DFT results

DFT-LDA run on InScMn2O6 (indium scandium manganese oxide) (space group P-3m1) finished: electronic DOS in a window of about ±0.2 eV centered on the Fermi energy = 0.149 states/eV per atom, spin polarization P close to the Fermi level = -2.43 %, maximum atom-resolved spin moment = 3.688 μB
DFT (PBEsol) run on TaWS4 (tantalum tungsten sulfide), atomically thin sheet, uniaxial strain of -0.75% in the sheet plane, transverse to the shortest primitive vector finished: electronic DOS in a window of about ±0.2 eV centered on the Fermi energy = 0.414 states/eV per atom, E_strain = 0.752 meV atom⁻¹, uniaxial membrane stress (negative in compression) = -0.960 N/m